{"formula": "monoclinic ZrO2", "sg": "P21/c", "case": "La on Zr's site next to interstitial H, charge +1, spin 1/2, about C1 symmetry, nucleus: Zr with 7 O at 2.03 to 2.45 Å, 2.06 Å from the atom with the most spin", "xc": "PBEsol on HSE06 geometries", "remark": "a lower, rearranged state exists", "quadrupole coupling eQVzz/h of ⁹¹Zr [MHz]": 28.7, "net spin on the atom (in its Voronoi cell) [electrons]": -0.010}